crystal & symmetry & case & method & theoretical band gap [eV] \\
\hline
intermetallic Ti2RuAl3 & P3m1 & - & HSE & 0.00 \\
CuNb2S5O & P1 & +4.5% uniaxial strain along [010] & HSE12s & 0.00 \\